LDA against the same mixture gives γ-MoC [P-6m2, hexagonal] (compare: mixture) a LDA energy relative to the mixture of competing phases of -79 meV atom⁻¹.

LDA against the same mixture predicts that K<sub>3</sub>Sc<sub>3</sub>Zr<sub>2</sub>O<sub>10</sub> [Cmcm, orthorhombic] (compare: mixture) has a LDA energy relative to the mixture of competing phases of 21 meV atom⁻¹.